{"compound": "Mg₇Se₃Te₄", "space_group": "R3m", "method": "DFT-r2SCAN", "min. optical phonon freq. at Γ (imag. as negative) [cm⁻¹]": 22.50}
{"compound": "SrRuP", "space_group": "P4/nmm", "system": "under biaxial strain of -2.4% in the (001) plane, other dimensions fixed", "method": "DFT-r2SCAN", "min. optical phonon freq. at Γ (imag. as negative) [cm⁻¹]": 85.85}